First-principles data

Calculations on AlBP2 (P-4m2) (-2.25% biaxial strain in the (110) plane, other dimensions held) with DFT-PBEsol yield an avg. NN distance r_NN of 2.077 Å, a smallest first-neighbour distance of aluminum of 2.277 Å and a longest Al–neighbour distance in the first coordination sphere of 2.277 Å.
Calculations on C1 N3 Zr4 (Pm-3m) (in the unit cell of Ti4CN3) with DFT-PBEsol yield an avg. NN distance r_NN of 2.112 Å and a mean Zr-site bond distance (CN = 6) of 2.112 Å.
Calculations on rutile tin dioxide (P42/mnm) ((001) biaxial strain, ε_∥ = +3%, ε_⊥ = 0) with DFT-PBEsol yield an avg. NN distance r_NN of 2.089 Å, a smallest first-neighbour distance of tin of 2.089 Å and a longest Sn–neighbour distance in the first coordination sphere of 2.139 Å.
Calculations on Al3 As1 N2 (P3m1) (in the unit cell of Al3N2P) with DFT-PBEsol yield an avg. NN distance r_NN of 1.959 Å and a mean As-site bond distance (CN = 4) of 2.337 Å.
Calculations on yttrium hexaboride (YB6) (Pm-3m) ((001) biaxial strain, ε_∥ = +4.5%, ε_⊥ = 0) with DFT-r2SCAN yield an avg. NN distance r_NN of 1.886 Å, a smallest first-neighbour distance of yttrium of 3.079 Å and a longest Y–neighbour distance in the first coordination sphere of 3.131 Å.
Calculations on Ba2AsCl (R-3m) (on the lattice of Ba2PCl) with DFT-PBEsol yield an avg. NN distance r_NN of 3.203 Å and a mean As-site bond distance (CN = 6) of 3.167 Å.
With DFT-r2SCAN, we obtain for antiperovskite La3AlN (in the unit cell of La3InN) an avg. NN distance r_NN of 2.781 Å and a mean Al-site bond distance (CN = 12) of 3.632 Å.
Calculations on Cu2O (Pn-3m) (-1.5% biaxial strain in the (001) plane, other dimensions held) with DFT-PBEsol yield an avg. NN distance r_NN of 1.814 Å, a smallest first-neighbour distance of oxygen of 1.814 Å and a longest O–neighbour distance in the first coordination sphere of 1.814 Å.
With DFT-PBEsol, we obtain for indium (In) (I4/mmm) (shear strain of +1.5% between the [001] and [100] directions) an avg. NN distance r_NN of 3.263 Å.
With DFT-PBEsol, we obtain for titanium dicarbide (TiC2) (P6/mmm) (in the unit cell of TiB2) an avg. NN distance r_NN of 1.949 Å and a mean C-site bond distance (CN = 3) of 1.743 Å.
With DFT-PBEsol, we obtain for Ga1 N2 Y1 (P-4m2) ((001) biaxial strain, ε_∥ = -3%, ε_⊥ = 0) an avg. NN distance r_NN of 2.020 Å, a smallest first-neighbour distance of gallium of 1.968 Å and a longest Ga–neighbour distance in the first coordination sphere of 1.968 Å.
Calculations on As1 B3 N4 (P-43m) (in the unit cell of InB3N4) with DFT-PBEsol yield an avg. NN distance r_NN of 1.706 Å and a mean As-site bond distance (CN = 4) of 1.960 Å.
With DFT-PBEsol, we obtain for 3C-silver (shear strain of +1.5% between the [110] and [001] directions) an avg. NN distance r_NN of 2.850 Å, a smallest first-neighbour distance of silver of 2.850 Å and a longest Ag–neighbour distance in the first coordination sphere of 2.881 Å.
Calculations on ordered Mg0.5Zn0.5O (P-4m2) ((100) biaxial strain, ε_∥ = +1.6%, ε_⊥ = 0) with DFT-PBEsol yield an avg. NN distance r_NN of 1.990 Å, a smallest first-neighbour distance of zinc of 1.997 Å and a longest Zn–neighbour distance in the first coordination sphere of 2.001 Å.
With PBE+D3(BJ), we obtain for H2CdO2 (P-3m1) (+2% biaxial strain in the (0001) plane, other dimensions held) an avg. NN distance r_NN of 1.245 Å.
Calculations on MoNbSi (P3m1) (on the lattice of TaNbSi) with DFT-PBEsol yield an avg. NN distance r_NN of 2.555 Å and a mean Mo-site bond distance (CN = 6) of 2.636 Å.